Computed values

compound & space group & case & theory & strain energy per atom [meV/atom] & uniaxial stress (+ tensile, − compressive) [GPa] \\
\hline
nickel(II) stannate & #148 & [11-20] axis strained uniaxially by -2.25% & PET-OMat-S (machine-learned potential) & 3.827 & -4.616 \\